Computed values

formula	space group	method	net moment [μB per atom]
SnAgCs2Br4Cl2	I4/mmm, no. 139	r²SCAN	0.00
magnesium gallium sulfide	P-3m1, no. 164	r2SCAN+rVV10	0.00
IrNa3F6	R-3, no. 148	r2SCAN+rVV10	0.00
YSeCl	Pnma, no. 62	r2SCAN+D4	0.00